At the r²SCAN with a full core hole level, an O atom (neighbours Ga at 1.83 Å (which has 4 O), Ga at 1.96 Å (5 O), In at 2.10 Å (6 O)) in amorphous InGaZnO4 of low density (4.75 g/cm³) (defect-free, quenched sample 6, 1 eV broadening, energy scale calibrated to ZnO's measured peak) (remark: such values missed their lab check; a learned potential made the glass) shows an O K-edge absorption onset at a cross section of 0.25 Mb of 532.20 eV, an intensity-weighted mean energy of the O K-edge absorption (528–548 eV) of 538.65 eV, an oxygen K-edge absorption peak energy (1st of 3 peaks) of 534.0 eV, an O K-edge absorption peak energy (2nd of 3 peaks) of 535.5 eV and an energy of the 3rd of 3 absorption maxima at the oxygen K edge of 539.0 eV.